Pm-3n Mo3Si(111) on P63/mmc InGaO3(0001)
functional: r2SCAN+rVV10 with HSE06 band edges
remark: this method failed a lab check: a barrier's change between two metals on one substrate
electron barrier: 0.20 eV
hole barrier: 3.09 eV

R-3c PrAlO$_3$(11-20)/C2/m SrBi$_2$O$_4$(100)
functional: r2SCAN+rVV10 with HSE06 band edges
remark: 4f levels left out
valence offset (film less substrate): -1.55 eV
conduction offset (film less substrate): 0.36 eV